First-principles data

Formula & System & Functional & Remark & Spin-spin contribution to the zero-field splitting D [MHz] & Spin-spin ZFS parameter abs(E$_{SS}$) [MHz] \\
\hline
diamond (C) & complex of a substitutional Mg atom and a substitutional O atom (Mg$_{\mathrm{C}}$–O$_{\mathrm{C}}$), +1 charge state, S = 3/2, symmetry close to Cs & HSE06 hybrid DFT & such values missed their lab check; the ground state is unsure; not corrected for spin contamination; D's sign means little & -728 & 229 \\